Q: What does RPBE//r²SCAN+rVV10 give for GaN(0001), with OH on three in four of the top Ga atoms and H2O on the rest, after adsorbing 3.8 HCl per nm² (1.05 nm² cell) (remark: a rebuilt layer, which a real surface needn't reach; the polar slab has an unscreened field; the starting surface has a lower form)?
A: The vacuum level offset between the modified and unmodified surfaces (modified minus unmodified), referenced to the bulk-like region of the slab is 0.33 eV.

Task: estimate the HSE06//r²SCAN+rVV10 result for β-Si3N4(10-10) with 4.5 NH2 and 4.5 NH per nm², after adsorbing 0.8 HF per nm² (1.32 nm² cell).
Answer: vacuum level offset between the modified and unmodified surfaces (modified minus unmodified), referenced to the bulk-like region of the slab -0.11 eV

Task: estimate the r²SCAN+rVV10 result for initially bare α-Al2O3(1-102), after replacing 4.1 O per nm² by S (1.22 nm² surface cell).
Answer: vacuum level offset between the modified and unmodified surfaces (modified minus unmodified), referenced to the bulk-like region of the slab 1.67 eV

Q: What does rev-vdW-DF2//r²SCAN+rVV10 give for O/Cl-Ge(111) (one Cl atop every surface Ge, 0.8 O per nm²) (1.25 nm² surface cell) (remark: a rebuilt layer, which a real surface needn't reach; r2SCAN+rVV10 missed its lab check on level shifts)?
A: The vacuum level offset between the modified and unmodified surfaces (modified minus unmodified), referenced to the bulk-like region of the slab is 0.06 eV.

Task: estimate the r²SCAN+rVV10 result for La$_{2}$O$_{3}$(0001) (hexagonal), starting from the bare surface, with 1.7 O per square nanometre exchanged for 2 F apiece (1.20 nm² surface cell).
Answer: vacuum level offset between the modified and unmodified surfaces (modified minus unmodified), referenced to the bulk-like region of the slab 0.22 eV

Task: estimate the RPBE//r²SCAN+rVV10 result for α-SiO$_{2}$(0001) (quartz, bare siloxane termination + 2.8 adsorbed HCl per nm²) (1.44 nm² surface cell) (remark: a rebuilt layer, which a real surface needn't reach).
Answer: vacuum level offset between the modified and unmodified surfaces (modified minus unmodified), referenced to the bulk-like region of the slab -0.18 eV

Q: What does HSE06//r²SCAN+rVV10 give for 4H-SiC(000-1), with one H on each top C atom, after adsorbing 6.1 O per nm² (0.98 nm² cell) (remark: a rebuilt layer, which a real surface needn't reach; on the hexagonally stacked one of this polytype's two terraces; r2SCAN+rVV10 missed its lab check on level shifts; this coverage is unstable against its neighbours, or a lower structure was missed)?
A: The vacuum level offset between the modified and unmodified surfaces (modified minus unmodified), referenced to the bulk-like region of the slab is 0.22 eV.

Task: estimate the HSE06//r²SCAN+rVV10 result for the silicon (110) surface, fully hydrogen-terminated with one H per top Si atom, after adsorbing 3.2 HCl per nm² (1.25 nm² surface cell) (remark: a rebuilt layer, which a real surface needn't reach; r2SCAN+rVV10 missed its lab check on level shifts).
Answer: vacuum level offset between the modified and unmodified surfaces (modified minus unmodified), referenced to the bulk-like region of the slab 0.60 eV

Q: What does RPBE//r²SCAN+rVV10 give for initially bare diamond(100), with symmetric dimers (2×1), after adsorbing 1.0 HCl per nm² (1.01 nm² surface cell) (remark: r2SCAN+rVV10 missed its lab check on level shifts; r2SCAN+rVV10's magnetism here may be an artefact)?
A: The vacuum level offset between the modified and unmodified surfaces (modified minus unmodified), referenced to the bulk-like region of the slab is -0.11 eV.

Q: What does r²SCAN+rVV10 give for initially clean rutile GeO$_{2}$(110) with 8.4 O atoms per nm² each replaced by 2 F atoms (1.07 nm² surface cell) (remark: sensitive to the slab's thickness)?
A: The vacuum level offset between the modified and unmodified surfaces (modified minus unmodified), referenced to the bulk-like region of the slab is 1.34 eV.